Simulation summary

The reaction Al(HCOO)* + F* + HCOOH(g) → Al(HCOO)2* + HF(g) at a top Al atom (originally bonded to 3 F and 3 O) on fluorinated α-Al2O3(0001), with 10.2 F per nm² (in a rebuilt form of the surface, 1.37 nm² cell) was studied in HSE06-D3(BJ)//r2SCAN+rVV10 (remark: not checked against measurements; the surface has many rebuilt forms, and lower ones may exist), where its reaction energy of the ligand's uptake equals -0.32 eV.

Within LAK with a full core hole on r2SCAN geometries, an O atom (neighbours In at 2.00 Å (which has 5 O), In at 2.02 Å (5 O), In at 2.07 Å (6 O)) in amorphous phase of In-Ga-Zn-O with 3:1:1 cation stoichiometry (pristine, quenched model 7, 1 eV broadening, energies calibrated against the measured ZnO peak) (remark: not checked against measurements; a learned potential made the glass) is found to have a peak cross-section of the O K-edge absorption (1st of 3 peaks) of 0.79 Mb, a peak cross-section of the O K-edge absorption (2nd of 3 peaks) of 0.86 Mb and a peak cross-section of the O K-edge absorption (3rd of 3 peaks) of 0.60 Mb.

rutile GeO₂ (P42/mnm) doped with Mo on 4.17% of the Ge sites (1.5×10²¹ cm⁻³) (periodically repeated neutral dopants, lattice constants fixed at the undoped r2SCAN values, no SOC) was studied in TASK on r2SCAN geometries (remark: not checked against measurements), where its mean energy of the second-lowest minority-spin Mo d level in the conduction band (above the valence band edge) equals 4.74 eV, its bottom of the second-lowest minority-spin Mo d level in the conduction band (above the valence band edge) equals 4.68 eV, its top of the second-lowest minority-spin Mo d level in the conduction band (above the valence band edge) equals 4.81 eV, its filling of the second-lowest minority-spin Mo d level in the conduction band equals 0.0 % and its share on Mo of the second-lowest minority-spin Mo d level in the conduction band equals 73 %.

Within HSE06 at r2SCAN's lattice, Hᵢ-Hᵢ in 3C-GaP (charge 0, D2d symmetry, local vibrational mode: the highest of 3, mainly a stretch of H-H) is found to have a harmonic wavenumber (64-site cell, one k-point) of 4130 cm-1.

Within r2SCAN molecular dynamics, the recoil ejection of Zn from the surface of adsorbate-free ZnO(10-10) (wurtzite) (Zn held by 3 Zn-O bonds to the surface, 0.34 Å below the outermost atom, knocked at 25° to the outward normal with a random open azimuth, 9.671 eV recoil, single trajectory, 1.34 nm² slab cell, 0 K) is found to have a kinetic energy of the Zn along the normal (at 141.49 fs) of 0.56 eV and a kinetic energy of the Zn along the normal (at 180.09 fs) of 0.49 eV.

V(Zr)-V(O) in ZrHfO₄ (Pc, no. 7) (at an O site coordinated by 1 Hf and 2 Zr (mean distance 2.11 Å), magnetic moment 0 μB in charge state -2 and 1 μB in charge state -3) was studied in DD-r2SCAN (remark: such values missed their lab check), where its relaxation energy (charge -2, from the geometry of charge -3) equals 1.23 eV, its Huang Rhys factor (charge -2, from the geometry of charge -3) equals 36, its effective phonon energy (charge -2, along the -2/-3 configuration coordinate) equals 29 meV, its relaxation energy (charge -3, from the geometry of charge -2) equals 1.12 eV, its Huang Rhys factor (charge -3, from the geometry of charge -2) equals 33 and its effective phonon energy (charge -3, along the -2/-3 configuration coordinate) equals 29 meV.

An O atom (neighbours Zn at 1.88 Å (which has 3 O), In at 2.06 Å (4 O), In at 2.12 Å (5 O); 2.43 Å from the defect) at an O vacancy (charge +2; the missing O was bonded to 3 In and 1 Ga; nearest metals In at 2.4 Å, In at 2.5 Å, Ga at 2.6 Å, In at 2.8 Å and Zn at 3.4 Å) in amorphous phase of In-Ga-Zn-O with 5:1:6 cation stoichiometry was studied in LAK with a full core hole on r2SCAN geometries (remark: such values missed their lab check; a learned potential made the glass), where its shift of the onset of the O K-edge absorption (relative to the same atom without the defect) equals -0.14 eV and its shift of the centroid of the O K-edge absorption (relative to the same atom without the defect) equals -0.26 eV.

Within LC-ωPBE-D3(BJ)/SMD//B3LYP-D4, aqueous Si-O scission with H₃PO₄ as the etching species (Si(OSiH₃)(OH)₂-OSiH₃ cluster for SiO₂) (no further explicit waters, etchant at 1 mol/L, associative path) (remark: this method missed its lab check; the change with temperature is unreliable) is found to have a log10 of the Eyring rate per bond in s⁻¹ (80 °C, 1 mol/L of etchant) of 0.2 and a log10 of the Eyring rate per bond in s⁻¹ (160 °C, 1 mol/L of etchant) of 0.6.

Within DFT (r2SCAN), an O atom (neighbours Zn at 1.80 Å (which has 3 O), Ga at 1.91 Å (4 O), Zn at 2.08 Å (4 O); 2.21 Å from the defect) at an O vacancy (charge +2; the missing O was bonded to 1 Ga and 3 Zn; nearest metals Ga at 2.0 Å, Zn at 2.1 Å, Zn at 2.6 Å, Zn at 2.7 Å and Ga at 3.2 Å) in amorphous gallium zinc oxide with an atomic Ga:Zn ratio of 1:5 (remark: not checked against measurements; a learned potential made the glass; without the cell's charged background, about 0.2 eV higher per unit of positive charge; with the core hole its sign may differ) is found to have an initial-state O 1s binding-energy shift (relative to its element's mean in the defect-free film) of 0.87 eV and an initial-state O 1s binding-energy shift (relative to the same atom without the defect) of 1.06 eV.

sulfur in-diffusion at the ferromagnetic nickel(100) surface (1.8 sulfur atoms per square nanometre, from its most stable site on the surface to its most stable site 2.15 to 4.3 Å down) was studied in RPBE on rescaled rev-vdW-DF2 geometries (remark: not checked against measurements; the saddle leads to a state with a displaced host atom), where its overall barrier (without zero-point energy) equals 4.00 eV.

Within DFT (r2SCAN), Fe on Ga's site next to Zn on Ga's site in wurtzite GaN (P63mc) (in its lowest form at each charge) (remark: not checked against measurements) is found to have a lowest principal value of the elastic dipole (positive if it expands the crystal) (charge 0) of -2.4 eV, a middle principal value of the elastic dipole (positive if it expands the crystal) (charge 0) of 3.2 eV and a highest principal value of the elastic dipole (positive if it expands the crystal) (charge 0) of 3.4 eV.

Within CCSD(T)//ωB97X-D3(BJ), the dissociative ionization channel e⁻ + [MgF₂]2(g) → MgF₂⁺(g) + MgF₂(g) + 2 e⁻ (remark: not checked against measurements) is found to have a thermochemical threshold energy at 0 K of 15.59 eV.